Simulation summary

K$_2$MgGeSe$_4$ (I$\bar{4}$2m); r2SCAN+rVV10 shifted to the HSE06 gap; direct absorption onset at α = 1 μm⁻¹ 3.51 eV; theoretical excess of the optical onset over the energy gap 0.61 eV; direct absorption onset at α = 10 μm⁻¹ 3.67 eV; coefficient of direct absorption for 589 nm light 0.00 per μm; ideal solar conversion efficiency of a 0.5 micron thick PV cell without phonon-assisted absorption 1.3 %
UO$_2$(OH)$_2$ (Pbca); r2SCAN shifted to the HSE06 gap + spin-orbit coupling; direct absorption onset at α = 1 μm⁻¹ 4.37 eV; theoretical excess of the optical onset over the energy gap 0.13 eV; direct absorption onset at α = 10 μm⁻¹ 5.25 eV; coefficient of direct absorption for 589 nm light 0.00 per μm; ideal solar conversion efficiency of a 0.5 micron thick PV cell without phonon-assisted absorption 0.0 %
FeOF (P21/c); r2SCAN+U shifted to the HSE06 gap; direct absorption onset at α = 1 μm⁻¹ 3.94 eV; theoretical excess of the optical onset over the energy gap 0.04 eV; direct absorption onset at α = 10 μm⁻¹ 4.06 eV; coefficient of direct absorption for 589 nm light 0.00 per μm; ideal solar conversion efficiency of a 0.5 micron thick PV cell without phonon-assisted absorption 0.1 %
Sc$_2$TiO$_5$ (Pnma); r2SCAN shifted to the HSE06 gap; direct absorption onset at α = 1 μm⁻¹ 4.92 eV; theoretical excess of the optical onset over the energy gap 0.05 eV; direct absorption onset at α = 10 μm⁻¹ 5.08 eV; coefficient of direct absorption for 589 nm light 0.00 per μm; ideal solar conversion efficiency of a 0.5 micron thick PV cell without phonon-assisted absorption 0.0 %